First-principles data

formula	symmetry	case	theory	remark	result
NbNiSi	F-43m	neutral Nb-on-Ni antisite defect, simulation box of 24 atoms	r2SCAN+rVV10	doubtful	DOS within ~0.4 eV of E_F 0.485 states/eV per atom
TiWSi4	F222	(110) surface, t_film = 6.1 Å	GGA-PBEsol	-	DOS within ~0.2 eV of E_F 0.618 states/eV per atom